Calculated properties

- reduced-density amorphous InGaZnO4 (ρ = 4.75 g cm⁻³), Zn atom (bonded to 4 O; 3.54 Å from the defect) at an O vacancy (charge 0; the missing O was bonded to 1 In and 3 Zn; nearest metals Zn at 1.6 Å, In at 1.6 Å, Zn at 2.3 Å, Zn at 3.0 Å and Zn at 3.1 Å): DFT (r2SCAN) (remark: such values missed their lab check; a learned potential made the glass; includes a lasting rearrangement of the glass; the sign means little, as η is near 1) ⁶⁷Zn quadrupolar coupling constant C_Q 23.3 MHz, electric field gradient asymmetry parameter 0.95
- amorphous mixed oxide of indium, gallium and zinc in the atomic proportions 1:1:4, Zn atom (bonded to 4 O; 3.82 Å from the defect) at an O vacancy holding one H (charge -1; as H on metal; the missing O was bonded to 1 In, 1 Ga and 2 Zn; nearest metals Zn at 1.6 Å, In at 1.6 Å, Zn at 2.1 Å, Zn at 2.4 Å and Ga at 2.9 Å): DFT (r2SCAN) (remark: such values missed their lab check; a learned potential made the glass; it may ionize in a larger cell; metals trap two of the electrons, and in HSE06 such forms are almost never as stable as charge +1) ⁶⁷Zn quadrupolar coupling constant C_Q -15.0 MHz, electric field gradient asymmetry parameter 0.67